Calculated properties

1. Ba2SrPd9 (C2/m, No. 12), V_{Pd}× defect (site 1 of 3), vs. pure elements, 36 atoms/cell: r2SCAN+SOC (remark: doubtful: it includes the strain energy of another functional's geometry) defect formation energy 1.26 eV
2. Ti3Ir4In (P4/mmm, No. 123), Pb_{In} defect, on 1 of 4 sublattice sites: LDA (remark: doubtful: it includes the strain energy of another functional's geometry) substitution energy 1.44 eV
3. Sr4Cu4BiSb3 (Imm2, No. 44): HSE06 energy of formation -0.81 eV per atom
4. C15 NbCr2, Hf_{Nb} defect, on 1 of 8 sublattice sites: r2SCAN density of states within about 0.4 eV of the Fermi level 0.938 states/eV per atom